Calculations on B on Si's site next to Zn on Si's site in diamond cubic Si (space group Fd-3m) (charge -1, C3v symmetry, atom: the defect's B, with 3 Si as neighbours) with r²SCAN yield a single-atom (Einstein) wavenumber (stiffest axis, with all other atoms held) of 620 cm-1, a single-atom (Einstein) wavenumber (middle axis, with all other atoms held) of 618 cm-1 and a single-atom (Einstein) wavenumber (softest axis, with all other atoms held) of 340 cm-1.